Computed values

MnSr3Br8 in C222, #21; r2SCAN+U+rVV10; μ_Mn 4.57 Bohr magnetons
Cs2EuC2O6 in R-3m, #166; DFT-r2SCAN; μ_Eu 6.75 Bohr magnetons
CrZnNaO4 in I-4, #82; r2SCAN+U; μ_Cr 0.81 Bohr magnetons
AuNiF6 in R-3, #148; r2SCAN+U; μ_Ni 1.66 Bohr magnetons; μ_Au -0.37 Bohr magnetons
YbCsGeTe3 in Cmcm, #63; r2SCAN+rVV10; μ_Yb 0.27 Bohr magnetons
ZnSr3Ba in Pm-3m, #221; DFT-r2SCAN; μ_Ba -0.15 Bohr magnetons; μ_Zn 0.20 Bohr magnetons
GdCeAs in I4/mmm, #139; DFT-r2SCAN; μ_Gd 7.26 Bohr magnetons; μ_As -0.07 Bohr magnetons
Pa6NCl15 in Im-3m; r2SCAN+rVV10; μ_Pa 0.54 Bohr magnetons
Ni2FeV in P4/mmm, #123; DFT-r2SCAN; μ_V -1.56 Bohr magnetons; μ_Fe 2.54 Bohr magnetons; μ_Ni 0.16 Bohr magnetons
LiGdCl4 in I41/a; DFT-r2SCAN; μ_Gd 6.97 Bohr magnetons
MnCrV3 in Cmcm, #63; DFT-r2SCAN; μ_Cr 1.36 Bohr magnetons; μ_Mn 1.69 Bohr magnetons
Sc2NiRh5B2 in P4/mbm; DFT-r2SCAN; μ_Sc -0.05 Bohr magnetons; μ_Ni 1.00 Bohr magnetons